crystal  case  method  remark  result
the reaction HCOO* → CO2* + H* on Ru(0001)  -  harmonic transition-state theory on optB88-vdW//rev-vdW-DF2  the same calculation in rev-vdW-DF2 missed its lab check on barriers  log10(k_f/s⁻¹) at 200 °C 5.4; log10(k_f/s⁻¹) at 300 °C 6.7; log10(k_f/s⁻¹) at 400 °C 7.6; base-10 logarithm of the per-site reverse rate constant in s⁻¹ at 300 °C and unit coverages 8.3
reaction Si(CH3)2(N(CH3)2)* → N(CH3)2* + Si(CH3)2* on Mo(110)  -  harmonic transition-state theory on rev-vdW-DF2  this method missed its lab check on barriers  log10(k_f/s⁻¹) at 200 °C 6.6; log10(k_f/s⁻¹) at 300 °C 7.8; log10(k_f/s⁻¹) at 400 °C 8.7; base-10 logarithm of the per-site reverse rate constant in s⁻¹ at 300 °C and unit coverages 5.4
CCHCHCCCHO(a) → CCHCHCCCO(a) + H(a) on the Ir(211) facet  -  harmonic transition-state theory on optB88-vdW//rev-vdW-DF2  the same calculation in rev-vdW-DF2 missed its lab check on barriers  log10(k_f/s⁻¹) at 200 °C 6.6; log10(k_f/s⁻¹) at 300 °C 7.9; log10(k_f/s⁻¹) at 400 °C 8.9; base-10 logarithm of the per-site reverse rate constant in s⁻¹ at 300 °C and unit coverages 5.8
RhCl* + * → Rh* + Cl* on Rh(111), with * a surface site  -  harmonic transition-state theory on optB88-vdW//rev-vdW-DF2  the same calculation in rev-vdW-DF2 missed its lab check on barriers  log10(k_f/s⁻¹) at 200 °C 9.7; log10(k_f/s⁻¹) at 300 °C 10.2; log10(k_f/s⁻¹) at 400 °C 10.6; base-10 logarithm of the per-site reverse rate constant in s⁻¹ at 300 °C and unit coverages 10.8
H atom transfer from adsorbed CHC to the Si-terminated CoSi₂(111) surface, leaving C2*  -  harmonic transition-state theory on rev-vdW-DF2  this method missed its lab check on barriers  log10(k_f/s⁻¹) at 200 °C -0.7; log10(k_f/s⁻¹) at 300 °C 1.8; log10(k_f/s⁻¹) at 400 °C 3.5; base-10 logarithm of the per-site reverse rate constant in s⁻¹ at 300 °C and unit coverages 5.2
cyclo[C(CHCH₃)CHCHCHCH]* to cyclo[C(CHCH₂)CHCHCHCH]* + H* over Ru/Si-terminated CsCl-type RuSi(110)  -  harmonic transition-state theory on rev-vdW-DF2  this method missed its lab check on barriers  log10(k_f/s⁻¹) at 200 °C 5.1; log10(k_f/s⁻¹) at 300 °C 6.4; log10(k_f/s⁻¹) at 400 °C 7.4; base-10 logarithm of the per-site reverse rate constant in s⁻¹ at 300 °C and unit coverages 7.0; log10 of the reaction probability per gas-surface collision at 300 °C 0.0
bond scission in MoI₂* yielding MoI* + I* on hexagonal MoSi₂(101̄1) terminated by Si atoms  -  harmonic transition-state theory on rev-vdW-DF2  this method missed its lab check on barriers; the surface itself rearranges  log10(k_f/s⁻¹) at 200 °C 9.6; log10(k_f/s⁻¹) at 300 °C 10.1; log10(k_f/s⁻¹) at 400 °C 10.4; base-10 logarithm of the per-site reverse rate constant in s⁻¹ at 300 °C and unit coverages 8.3
CH₂N(C)CHC(ads) → CH₂NC(ads) + CHC(ads) on δ-Ni₂Si(100) with Ni termination, axes b < a < c  -  harmonic transition-state theory on optB88-vdW//rev-vdW-DF2  the same calculation in rev-vdW-DF2 missed its lab check on barriers  log10(k_f/s⁻¹) at 200 °C 6.5; log10(k_f/s⁻¹) at 300 °C 7.7; log10(k_f/s⁻¹) at 400 °C 8.5; base-10 logarithm of the per-site reverse rate constant in s⁻¹ at 300 °C and unit coverages -0.4
the reaction Al(Me-amd)Cl2* → Al(Me-amd)Cl* + Cl* on Al-terminated RuAl(100)  Me-amd: N,N'-dimethylacetamidinate  harmonic transition-state theory on optB88-vdW//rev-vdW-DF2  the same calculation in rev-vdW-DF2 missed its lab check on barriers  log10(k_f/s⁻¹) at 200 °C 8.7; log10(k_f/s⁻¹) at 300 °C 9.5; log10(k_f/s⁻¹) at 400 °C 10.1; base-10 logarithm of the per-site reverse rate constant in s⁻¹ at 300 °C and unit coverages 11.5; log10 of the reaction probability per gas-surface collision at 300 °C 0.0